[RPBE] B1 lead(II) sulfide (remark: doubtful: it includes the strain energy of another functional's geometry): ΔEf = -0.5 eV/atom [measured: formation enthalpy = -0.5095 eV/atom (single crystal, 298.15 K)]
[r2SCAN] Nb6O3SiC2 (C2): ΔEf = -1.0 eV/atom
[PBE+D3(BJ)] WMoS4 (Cm): ΔEf = -1.0 eV/atom
[PBEsol] WNb2TaO8 (No. 2): ΔEf = -2.5 eV/atom
[LDA] zinc zirconate (No. 161) (remark: doubtful: it includes the strain energy of another functional's geometry): ΔEf = -3.0 eV/atom
[revPBE] Ta2BP (No. 166) (remark: doubtful: it includes the strain energy of another functional's geometry): ΔEf = -0.7 eV/atom
[PBEsol] Ga4CdAs4S (No. 160): ΔEf = -0.4 eV/atom
[PBE] La2SO6 (No. 15) (remark: doubtful: it includes the strain energy of another functional's geometry): ΔEf = -2.6 eV/atom